DFT results

| compound | space group | system | method | result |
|---|---|---|---|---|
| Fe₃ZrB₂ | P6/mmm, hexagonal | - | DFT-PBEsol | lattice constant a 4.841 Å; lattice constant c 3.034 Å |
| Ni₂BaGe | P6₃/mmc, hexagonal | (101̄0)-oriented surface, 7.1 Å film | DFT-r2SCAN | surface energy 1.25 J/m2 |
| Mg₂SSe | Pmmn, orthorhombic | (100)-oriented surface, 3.8 Å film | DFT (LDA) | ionization potential 5.75 eV |
| Pd₄Ti₃ | I4/mmm, tetragonal | - | DFT-r2SCAN | volume 15.5 Å³/atom |